DFT results

| Crystal | Symmetry | System | observed | Method | Remark | Result |
|---|---|---|---|---|---|---|
| ordered Ta₀.₂₅Nb₀.₇₅As₀.₂₅P₀.₇₅ | Cm | (010)-oriented surface, 6.7 Å thick | - | PBEsol | - | WF 4.70 eV |
| ordered Si₁.₅Ge₁.₅N₄ | Pm | - | - | PBE+D3(BJ) | - | calculated maximum bandgap in the neighbourhood of the Fermi energy 3.086 eV; calculated energy gap between occupied and unoccupied states 3.086 eV |
| CaBi2 | Cmcm | (001) surface, 11.3 Å film | - | r2SCAN | - | WF 3.92 eV |
| SiCO₄ | P2 | neutral missing oxygen atom (site 2 of 6), 36-atom supercell | - | r2SCAN0 | - | calculated maximum bandgap in the neighbourhood of the Fermi energy 7.881 eV; calculated energy gap between occupied and unoccupied states 7.881 eV |
| ZrSiO₄ (zirconium silicate) | F-43m | - | ZrSiO4 (phase not stated): band gap 6.5 eV | HSE06@PBE | - | calculated maximum bandgap in the neighbourhood of the Fermi energy 6.449 eV; calculated energy gap between occupied and unoccupied states 6.449 eV |
| Be₄PdZn | F-43m | - | - | PBE | - | cell length a 6.187 Å |
| 211 MAX phase vanadium aluminum carbide | - | (11-20)-oriented surface, 5.8 Å thick | - | r2SCAN | doubtful: the average over energy may be far from the value at the Fermi level itself, and can even change the other way | D(E) averaged from about 0.2 eV below to about 0.2 eV above E_F 0.503 states/eV per atom |
| Sn₄Ge₃ | C2/m | (001)-oriented surface, 12.3 Å thick | - | optB88-vdW | - | D(E) averaged from about 0.2 eV below to about 0.2 eV above E_F 0.422 states/eV per atom |